Simulation summary

Calculations on the reaction Si-H* + Al(iBu)3 → Si-Al(iBu)2* + isobutane (ligand exchange on a hydrogen-ended surface) on Si(100)-(2×1), with one H on each dimer atom (1.18 nm² cell) with r²SCAN+rVV10 (remark: crowded by its periodic images) yield a ZPE contribution to Ea (from the adsorbed state) of -0.02 eV and a zero-point correction to ETS − E(separated reactants) of -0.03 eV.
With r²SCAN+rVV10, we obtain for the reaction O-Si(OEt)3* + N2H4 → O-Si(OEt)2(NHNH2)* + EtOH (co-reactant's ligand exchange; following O-H* + Si(OEt)4 → O-Si(OEt)3* + EtOH; the grafted Si is bonded to one O of the surface) on (101)-oriented alpha-cristobalite SiO2 with a silanol number of 4.9 OH/nm2 (all single silanols) (1.63 nm² cell) a ZPE contribution to Ea (from the adsorbed state) of -0.09 eV, a zero-point correction to ETS − E(separated reactants) of -0.02 eV, a zero-point energy correction to the adsorption energy before reaction of 0.08 eV and a vibrational zero-point energy of the separated products relative to the separated reactants of 0.02 eV.